First-principles data

With DFT (PBE), we obtain for sulvanite-type Cu3TaSe4 (-1.5% uniaxial strain along [111]) a volume of 23.2 Å³ per atom.
Calculations on Sn2GeSiO8 (Cmmm) with rigid-ion Morse (force field) yield a lowest optical phonon at the zone centre (negative if imaginary) of 54.23 cm⁻¹.
Calculations on InGa2As3 (P3m1) with HSE06 hybrid DFT yield a calculated band gap of 0.70 eV.
Calculations on AlSn (P-6m2) (-4.5% uniaxial strain along [0001], other dimensions held) with DFT (PBE) (remark: doubtful) yield an energy relative to the unstrained cell of 20.26 meV/atom.
With DFT (PBEsol), we obtain for a two-dimensional crystal of HfSnS2Se2 (+6% biaxial strain in its plane) an energy relative to the unstrained cell of 64.71 meV/atom and a mean in-plane stress, positive in tension of 3.770 N/m.
With GLLB-SC, we obtain for Cu3NbSe2S2 (Cmm2) (+0.5% biaxial strain in the (001) plane) a calculated smallest direct gap of 2.910 eV.
Calculations on Al3P2As (P3m1) (+2.25% biaxial strain in the (10-10) plane, other dimensions held) with WC yield a calculated band gap of 1.18 eV.
With r²SCAN+D3(BJ), we obtain for Be4I5Br3 (P1) (at 1 GPa) a volume of 29.4 Å³ per atom.